Relaxed structures from a DFT study of Sn at the coincidence interface of Ir(111) with β-Si3N4(0001)

They can include metastable forms and reference structures, such as a clean host or a free molecule. Learned potentials proposed many of the starting structures, and made any amorphous part.

A slab (Ir125N96Si72Sn), relaxed in r2SCAN with the first 67 atoms held:
294
Lattice="13.5935 0 0 -6.7967 11.7723 0 0 0 34.08" pbc="T T F"
N 4.512 0.007 15.265
N 11.263 1.143 15.309
N 2.021 1.412 15.267
N 6.974 1.462 15.267
Si 5.238 1.579 15.294
N 4.63 4.959 15.343
N 0.153 5.286 15.309
N 8.916 5.365 15.309
N -2.256 8.92 15.267
N 1.944 9.202 15.343
N 6.962 9.406 15.343
Si -1.286 10.365 15.294
Si -4.009 11.622 15.294
Si -1.24 2.526 15.41
Si 9.57 3.73 15.41
Si -1.59 5.539 15.41
Si 5.612 6.444 15.424
Si 2.74 7.608 15.424
Si 5.184 9.514 15.424
N 11.308 3.931 15.517
N 4.512 7.856 15.495
Si 10.638 0.276 16.682
Si 7.883 1.437 16.733
Si 1.588 2.211 16.733
N 4.718 2.366 16.71
N 2.419 3.825 16.675
Si 4.221 4.007 16.731
Si 1.216 5.178 16.682
Si 8.479 6.34 16.682
N 6.784 6.451 16.665
N 2.16 6.59 16.665
N -4.545 8.058 16.675
Si -2.731 8.146 16.733
Si 7.99 9.528 16.731
Si 1.325 10.032 16.731
N -0.345 10.422 16.71
N 4.593 10.525 16.665
N -4.431 10.778 16.71
N 2.068 11.683 16.675
N -0.155 2.509 16.801
N 9.012 2.798 16.801
N -2.118 6.487 16.801
Ir 4.514 1.592 18.641
Ir 10.074 1.666 18.585
Ir 0.295 3.995 18.585
Ir 9.963 6.134 18.585
Ir -3.658 10.989 18.641
Ir -0.913 10.986 18.641
Ir -0.835 1.588 18.661
Ir 8.554 3.848 18.661
Ir 7.115 6.255 18.73
Ir -0.98 6.359 18.661
Ir 1.825 6.401 18.73
Ir 4.596 10.91 18.73
Ir 11.308 3.931 18.84
Ir 3.032 3.961 18.783
Ir 5.827 3.951 18.783
Ir 8.624 8.521 18.783
Ir 0.473 8.669 18.783
Ir 7.236 10.947 18.783
Ir 1.879 11.084 18.783
Ir 1.815 1.53 18.889
Ir 7.179 1.582 18.889
Ir 4.49 6.31 18.857
Ir 3.184 8.647 18.857
Ir 5.862 8.61 18.857
Ir -2.255 8.682 18.889
Sn -1.143 7.915 5.311
N -2.268 3.995 6.509
N 4.519 7.853 6.52
N -2.276 11.741 6.495
N 11.304 1.139 6.739
N 2.074 1.432 6.726
N 6.985 1.382 6.708
N 4.489 5.009 6.705
N 8.836 5.376 6.716
N 0.2 5.466 6.735
N 2.049 9.264 6.72
N 6.986 9.265 6.715
Si -1.436 5.593 6.761
N -2.293 8.887 6.812
Si -1.317 10.257 6.765
Si 5.398 1.428 6.938
Si 2.834 0.039 6.958
Si 12.115 2.509 6.968
Si 9.636 4.003 6.952
Si 5.323 6.354 6.954
Si 2.827 7.884 6.978
Si 5.402 9.305 6.96
Si 8.014 1.435 8.043
Si 4.002 4.115 8.049
N 9.056 0.006 8.072
Si 10.811 0.216 8.057
Si 1.533 2.319 8.056
N 4.715 2.46 8.127
N 9.087 2.884 8.141
N 2.247 3.932 8.073
Si 1.205 5.364 8.072
Si 8.305 6.224 8.067
N 9.004 7.847 8.105
Si 7.986 9.287 8.069
Si 1.543 10.162 8.061
N -0.244 10.344 8.123
N -4.493 10.697 8.144
N -0.245 2.568 8.157
N -2.109 6.402 8.177
N 6.529 6.454 8.159
N 2.31 6.788 8.178
Si -2.857 8.002 8.169
N 4.709 10.318 8.151
N 4.517 0.014 9.52
N 11.342 1.017 9.583
N 1.973 1.442 9.572
N 7.034 1.486 9.562
Si 5.268 1.641 9.596
Si -1.244 2.477 9.622
Si 9.523 3.76 9.619
N 11.303 3.926 9.559
N 4.534 4.939 9.573
N 0.227 5.408 9.582
N 8.76 5.362 9.582
Si -1.539 5.553 9.599
Si 5.543 6.393 9.627
Si 2.733 7.689 9.636
N 4.515 7.861 9.563
N -2.285 8.879 9.594
N 1.989 9.294 9.58
N 7.017 9.341 9.584
Si 5.254 9.491 9.627
Si -1.247 10.32 9.574
Si -4.064 11.611 9.605
N 9.046 0.006 11.022
Si 10.808 0.191 11.015
Si 8.009 1.441 11.001
Si 1.521 2.317 11.005
N -0.249 2.491 11.049
N 4.753 2.501 11.015
N 9.042 2.889 11.046
N 2.247 3.933 11.022
Si 4.009 4.119 11.012
Si 1.205 5.368 11.015
Si 8.313 6.234 11.017
N -2.05 6.41 11.043
N 6.544 6.412 11.046
N 9.039 7.852 11.03
Si -2.789 8.029 11.027
Si 7.998 9.29 11.02
Si 1.526 10.16 11.013
N -0.248 10.326 11.005
N 4.743 10.343 11.049
N -4.56 10.737 11.022
N 2.243 6.815 11.052
N 4.512 0.008 12.424
N 2.001 1.443 12.445
N 7.012 1.463 12.441
Si 5.239 1.629 12.448
Si -1.242 10.341 12.444
N 11.325 1.044 12.459
Si -1.246 2.493 12.493
Si 9.543 3.749 12.492
N 11.308 3.93 12.508
N 4.528 4.973 12.462
N 0.208 5.388 12.459
N 8.798 5.359 12.458
Si -1.558 5.549 12.489
Si 5.555 6.423 12.496
Si 2.747 7.668 12.498
N 4.51 7.856 12.502
N -2.27 8.886 12.454
N 2.005 9.282 12.464
N 6.998 9.312 12.466
Si 5.228 9.477 12.496
Si -4.051 11.598 12.452
N 9.048 -0.001 13.935
Si 10.814 0.195 13.895
Si 8.01 1.446 13.877
Si 1.516 2.318 13.879
N -0.255 2.484 13.935
N 4.744 2.498 13.876
N 9.04 2.897 13.934
N 2.252 3.94 13.935
Si 4.032 4.12 13.904
Si 1.198 5.372 13.895
Si 8.319 6.227 13.895
N -2.046 6.411 13.934
N 6.559 6.425 13.921
N 2.249 6.797 13.924
N 9.033 7.854 13.937
Si -2.788 8.027 13.884
Si 7.987 9.306 13.906
Si 1.517 10.14 13.905
N -0.243 10.335 13.875
N 4.726 10.344 13.922
N -4.558 10.734 13.879
Ir 11.316 0.819 20.843
Ir 0.402 5.488 20.844
Ir 8.612 5.476 20.844
Ir 0.422 0.787 20.995
Ir 3.198 0.765 20.951
Ir 5.828 0.762 20.952
Ir 8.602 0.818 21.021
Ir -0.932 3.138 21.004
Ir 1.761 3.139 21.019
Ir 4.485 3.137 20.955
Ir 9.947 3.148 21.004
Ir 7.237 3.155 20.995
Ir -2.28 5.497 21.003
Ir 3.112 5.494 20.971
Ir 5.865 5.467 20.984
Ir -3.624 7.824 21.019
Ir -0.92 7.839 20.997
Ir 7.251 7.818 20.97
Ir 1.771 7.871 20.982
Ir 4.511 7.851 21.019
Ir -4.986 10.186 20.953
Ir 0.443 10.232 20.955
Ir 3.17 10.243 20.972
Ir 5.898 10.217 20.985
Ir -2.287 10.257 20.953
Ir 1.789 0.001 23.195
Ir 4.511 0.004 23.216
Ir 7.229 0.01 23.178
Ir 9.954 0 23.188
Ir 0.421 2.352 23.202
Ir 3.148 2.355 23.179
Ir 5.868 2.364 23.196
Ir 8.59 2.372 23.204
Ir 11.302 2.353 23.187
Ir -0.919 4.711 23.184
Ir 1.792 4.723 23.188
Ir 4.498 4.708 23.186
Ir 7.22 4.725 23.196
Ir 9.947 4.721 23.184
Ir -2.274 7.06 23.203
Ir 0.448 7.07 23.196
Ir 3.141 7.076 23.193
Ir 5.868 7.054 23.192
Ir 8.581 7.063 23.189
Ir -3.639 9.419 23.177
Ir -0.922 9.421 23.196
Ir 1.794 9.437 23.186
Ir 4.525 9.427 23.194
Ir 7.242 9.415 23.185
Ir 5.866 11.763 23.195
Ir 1.79 1.571 25.412
Ir 4.504 1.573 25.39
Ir 7.226 1.579 25.412
Ir 9.951 1.581 25.392
Ir 12.664 1.573 25.402
Ir 0.426 3.93 25.391
Ir 3.141 3.928 25.393
Ir 5.869 3.932 25.4
Ir 8.588 3.934 25.402
Ir 11.307 3.929 25.403
Ir -0.922 6.282 25.403
Ir 1.787 6.283 25.404
Ir 4.509 6.284 25.402
Ir 7.234 6.28 25.404
Ir 9.951 6.278 25.393
Ir -2.281 8.639 25.412
Ir 0.434 8.638 25.4
Ir 3.152 8.64 25.401
Ir 5.872 8.637 25.402
Ir 8.596 8.63 25.394
Ir -3.64 10.989 25.39
Ir -0.926 11 25.39
Ir 1.796 11.003 25.395
Ir 4.512 10.999 25.403
Ir 7.228 10.992 25.399
Ir 0.435 0.786 27.581
Ir 3.154 0.788 27.575
Ir 5.868 0.787 27.576
Ir 8.589 0.796 27.574
Ir 11.303 0.788 27.574
Ir -0.931 3.147 27.575
Ir 1.786 3.14 27.572
Ir 4.511 3.147 27.559
Ir 7.226 3.145 27.578
Ir 9.952 3.147 27.576
Ir -2.286 5.493 27.576
Ir 0.437 5.496 27.575
Ir 3.148 5.5 27.569
Ir 5.869 5.495 27.576
Ir 8.589 5.503 27.575
Ir 7.23 7.849 27.568
Ir -3.639 7.851 27.573
Ir -0.928 7.856 27.578
Ir 1.788 7.853 27.575
Ir 4.511 7.854 27.576
Ir -5.008 10.207 27.56
Ir -2.286 10.21 27.577
Ir 0.436 10.206 27.559
Ir 3.153 10.21 27.568
Ir 5.874 10.211 27.574
